Computed values

DD-PBE0 on HSE06 geometries gives the N_B defect in cubic BN (charge +1, spin 1/2, about C3v symmetry, nucleus: B with 4 N at 1.55 to 1.57 Å, 3.79 Å from the atom with the most spin, mean of 3 alike) an a_iso(¹¹B) of 3.50 MHz, a ¹¹B anisotropic hyperfine constant b (A∥ = a + 2b) of 0.71 MHz, a ¹¹B quadrupolar coupling constant CQ of 0.10 MHz and a net spin within the atom's Voronoi cell of 0.004 electrons.